Computed values

Task: estimate the HSE06 result for the (101) face of tetragonal Tl2SeI4 in I4/mmm, #139 (17.6 Å thin film).
Answer: IP 5.82 eV

Task: estimate the MS1 result for a sheet of SiTe in C2 (1 layer).
Answer: IP 4.31 eV

Task: estimate the BLYP result for the (11-20) face of rhombohedral MgCN2 (magnesium carbodiimide) in R-3m, #166 (4.9 Å thin film).
Answer: IP 4.90 eV

Q: What does HSE06 give for the (11-20) face of trigonal CsCaInBr6 in P312, #149 (10.8 Å thin film)?
A: The IP is 7.39 eV.

Q: What does r²SCAN give for a (100) slab of BaMgAsF (around 11 Å in thickness, indices relative to the ordered structure's axes)?
A: The IP is 3.90 eV.

Task: estimate the r²SCAN result for a sheet of CaTlTeI in R3m (1 layer) (remark: doubtful).
Answer: IP 6.26 eV

Task: estimate the HISS+SOC result for the (11-20) face of rhombohedral InAsF6 in R-3, #148 (15.2 Å thin film).
Answer: IP 8.49 eV

Q: What does r2SCAN+D3(BJ) give for an isolated sheet of monoclinic HfSTe in P2_1/m, #11 (2-layer-thick film)?
A: The IP is 5.05 eV.

Task: estimate the TASK result for the (11-20) surface of Ca4MgTe5 in R-3m (4.4 Å film).
Answer: IP 4.99 eV

Task: estimate the HSE06 result for the (111) face of antifluorite magnesium methanide (12.5 Å thin film).
Answer: IP 3.24 eV

Task: estimate the rMS-RPBEl result for the (11-20) face of trigonal MgCd2Se2Te in P3m1, #156 (6.6 Å thin film).
Answer: IP 5.53 eV

Task: estimate the PBEsol result for the (10-10) face of trigonal Ga5AlN3As3 in P31m, #157 (5.3 Å thin film).
Answer: IP 5.08 eV